Computed values

* tetragonal W<sub>4</sub>C<sub>3</sub> [I4/mmm, #139]: r²SCAN electronic DOS in a window of about ±0.4 eV centered on the Fermi energy 0.381 states/eV per atom
* tetragonal LaAuAgGe<sub>2</sub> [I-4m2, #119]: GGA-PBEsol electronic DOS in a window of about ±0.4 eV centered on the Fermi energy 0.270 states/eV per atom, Voigt–Reuss–Hill shear modulus 46.16 GPa, polycrystalline Young's modulus (Hill) 120.0 GPa, stiffness matrix element C11 157.9 GPa, stiffness matrix element C12 52.52 GPa, stiffness matrix element C13 81.45 GPa
* L12 VRh<sub>3</sub>, Au<sub>Rh</sub> defect, 1 in 24: r²SCAN+SOC electronic DOS in a window of about ±0.4 eV centered on the Fermi energy 0.722 states/eV per atom
* monoclinic Nb<sub>3</sub>Te<sub>5</sub>Se [Cm, #8]: r²SCAN+D3(BJ) electronic DOS in a window of about ±0.4 eV centered on the Fermi energy 0.743 states/eV per atom, ΔH<sub>mix</sub> relative to NbSe<sub>2</sub> (R3m) and NbTe<sub>2</sub> (R3m) 6.905 meV per atom
* orthorhombic PtSi, Cu<sub>Pt</sub> defect, 6.25% Cu: LDA electronic DOS in a window of about ±0.4 eV centered on the Fermi energy 0.266 states/eV per atom
* Ti4Ag3 [I4/mmm], Hf substituting for Ti (site 1 of 2), 1 in 20: optB88-vdW electronic DOS in a window of about ±0.4 eV centered on the Fermi energy 0.718 states/eV per atom
* Ta2NbW3Al2 [C2]: r²SCAN electronic DOS in a window of about ±0.4 eV centered on the Fermi energy 0.860 states/eV per atom, ΔH<sub>mix</sub> relative to Ta<sub>3</sub>W<sub>3</sub>Al<sub>2</sub> (R32) and Nb<sub>3</sub>W<sub>3</sub>Al<sub>2</sub> (R32) -0.137 meV per atom
* SnGe6Si [Cm], Sb substituting for Ge (site 4 of 12), 1 in 36: GGA-PBEsol electronic DOS in a window of about ±0.4 eV centered on the Fermi energy 0.149 states/eV per atom
* rhombohedral Ga<sub>3</sub>Al<sub>2</sub>P<sub>3</sub>Sb<sub>2</sub> [R3m, #160], Se<sub>Sb</sub> defect (next to 4 Ga), 1 in 8: revTPSS electronic DOS in a window of about ±0.4 eV centered on the Fermi energy 0.160 states/eV per atom
* AgCuIn2Bi2 [F222], neutral Ag vacancy, 36-atom cell: r²SCAN+rVV10 electronic DOS in a window of about ±0.4 eV centered on the Fermi energy 0.386 states/eV per atom
* B1 InAs, S<sub>As</sub> defect, 1 in 16: LDA (remark: doubtful) electronic DOS in a window of about ±0.4 eV centered on the Fermi energy 0.500 states/eV per atom
* IrNiCu4Ag [Cm]: HISS electronic DOS in a window of about ±0.4 eV centered on the Fermi energy 0.334 states/eV per atom, ΔH<sub>mix</sub> relative to IrNiCu<sub>5</sub> (Cm) and IrNiAg<sub>5</sub> (Cm) 46.56 meV per atom
* orthorhombic SnSi<sub>4</sub>C [Imm2, #44]: LDA electronic DOS in a window of about ±0.4 eV centered on the Fermi energy 0.158 states/eV per atom
* trigonal In<sub>3</sub>AlN<sub>3</sub>P [P3m1, #156]: LDA electronic DOS in a window of about ±0.4 eV centered on the Fermi energy 0.095 states/eV per atom
* PtAg5 [Pm]: r²SCAN electronic DOS in a window of about ±0.4 eV centered on the Fermi energy 0.291 states/eV per atom
* orthorhombic WGeSi [Fmm2, #42]: N12 electronic DOS in a window of about ±0.4 eV centered on the Fermi energy 0.203 states/eV per atom